Computed values

According to r2SCAN+rVV10, the etch step (*CH2)(*O)2SiF + HCl(g) → (*O)2SiClF + *CH3 (HCl breaking the Si-C back bond; CH2 in place of one of the site's O neighbours) on hydroxylated α-cristobalite SiO2(101) with 4.9 single silanols per nm² (in-plane supercell area: 1.63 nm2) has a zero-point correction to the activation barrier (from the adsorbed state) of -0.02 eV, a zero-point correction to the transition-state energy (relative to the separated reactants) of 0.04 eV, a zero-point correction to the adsorption energy before reaction of 0.06 eV and a zero-point correction to the reaction energy (from the separated reactants to the product) of 0.16 eV.

At the r2SCAN+rVV10 level, the reaction Ti(NMe2)4 → Ti(NMe2)3* + NMe2* (dissociative adsorption) on pristine Ru(0001) surface (1.01 nm² simulation cell) shows a zero-point correction to the activation barrier (from the adsorbed state) of -0.03 eV, a zero-point correction to the transition-state energy (relative to the separated reactants) of -0.04 eV, a zero-point correction to the adsorption energy before reaction of -0.01 eV and a zero-point correction to the reaction energy (from the separated reactants to the product) of -0.01 eV.